First-principles data

| compound | method | remark | energy of mixing from Nb and Ti in the Im-3m structure [meV/atom] |
|---|---|---|---|
| D03 Ti3Nb | DFT (PBE) | doubtful: the cell and its end members may not have kept one structure | -5.831 |